First-principles data

tetragonal YPt₂Cu₂ [I4/mmm]; DFT-PBEsol; cell volume per atom 17 A^3/atom
orthorhombic Hg₃STe₂(1 0 0) surface [Imm2], 8.9 Å thick film; DFT-HSE06; electron affinity 4.2 eV
rhombohedral carbon (C) [R3̄m], phosphorus at a substitutional site (site 1 of 2), site fraction 1/64; rMS-RPBEl; net spin magnetization integrated over the cell 1 μ_B; largest atomic spin magnetic moment 0.077 μ_B
hexagonal Y₃Pd₃Ag₂(101̄1) surface [P6₃/mcm], 8.8 Å thick film; DFT-PBEsol; specific surface energy 1.4 J/m²
six-layer hexagonal barium ruthenate, titanium substitutional on ruthenium (site 2 of 2), site fraction 1/6; DFT-HSE06 (remark: doubtful: the cells may be in different spin or electronic states, so their differences needn't come from the stated change); energy of substitution -9.8 eV
NiAs-type TiSe [P63/mmc], Cd substituting for Ti, 1 in 18; DFT (LDA); mean density of states in a window of roughly ±0.4 eV centred on EF 0.802 states/eV per atom
cubic CuInCr₄S₈ [F4̄3m], titanium substitutional on chromium, site fraction 1/8; DFT (LDA); mean density of states in a window of roughly ±0.4 eV centred on EF 0.221 states/eV per atom; spin polarization around the Fermi energy -40.87 %; net spin magnetization integrated over the cell 20 μ_B; largest atomic spin magnetic moment 2.758 μ_B
orthorhombic MgZr₃N [Cmcm], molybdenum substitutional on zirconium (15-fold site), site fraction 1/18; DFT-r2SCAN; unit-cell edge length a 3.306 angstrom; b lattice parameter 12.23 angstrom; c-axis lattice parameter 9.120 angstrom; mean dopant-site bond length (CN = 2) 2.249 angstrom; atomic volume change ΔΩ/Ω0 -1.297 %